Calculated properties

(100)-oriented Fe$_{3}$Mn$_{2}$ surface (space group C2/m), 11.5 Å film
functional: PBEsol
γ$_{surf}$: 3.3 J/m2

Nb2 O8 Ti1 W1(010) (space group Cmmm, #65), film 10.3 angstroms in thickness
functional: r²SCAN
γ$_{surf}$: 1.1 J/m2

(100)-oriented Hf$_{5}$C$_{4}$N surface (space group C2/m), 18.7 Å film
functional: r²SCAN+D3(BJ)
remark: doubtful: it includes the strain energy of another functional's geometry
γ$_{surf}$: 4.6 J/m2

(11$\bar{2}$0)-oriented ordered Ba$_{0.5}$Ca$_{0.5}$As surface (space group P$\bar{6}$m2), 14.2 Å film
functional: PET-OMAD-S (machine-learned potential)
γ$_{surf}$: 0.7 J/m2

(010)-oriented ordered Sc$_{0.5}$In$_{0.5}$N surface (space group Pmma), 8.1 Å film
functional: r²SCAN
γ$_{surf}$: 2.3 J/m2

(110)-oriented Ni$_{5}$Sc$_{4}$Ca surface (space group P4/mmm), 4.5 Å film
functional: SevenNet-0 (machine-learned potential)
γ$_{surf}$: 0.9 J/m2

(0001)-oriented Ni$_{3}$W surface (space group P6$_{3}$/mmc), 8.4 Å film
functional: TM
remark: doubtful: it includes the strain energy of another functional's geometry
γ$_{surf}$: 2.8 J/m2

(10$\bar{1}$0)-oriented PtHf$_{6}$P$_{2}$ surface (space group P$\bar{6}$2m), 6.3 Å film
functional: WC
remark: doubtful: it includes the strain energy of another functional's geometry
γ$_{surf}$: 1.9 J/m2

(100)-oriented SnCs$_{2}$Cl$_{3}$Br surface (space group I4mm), 11.0 Å film
functional: HSE06
γ$_{surf}$: 0.1 J/m2

(10$\bar{1}$0)-oriented Ag$_{6}$La$_{2}$Ca surface (space group P6/mmm), 7.1 Å film
functional: r²SCAN+SOC
remark: doubtful: it includes the strain energy of another functional's geometry
γ$_{surf}$: 1.0 J/m2

(110)-oriented IrTaHf$_{2}$ surface (space group P4/mmm), 9.2 Å film
functional: HSE06
remark: doubtful: it includes the strain energy of another functional's geometry
γ$_{surf}$: 2.0 J/m2

zirconium dioxide (ZrO$_{2}$) (space group C2/m), (010) facet, 11.8 Å film
functional: PBEsol
γ$_{surf}$: 1.4 J/m2
experimental value: ZrO2 (monoclinic, P21/c): mean surface energy 1.9 J/m² (surface enthalpy, derived from calorimetric data)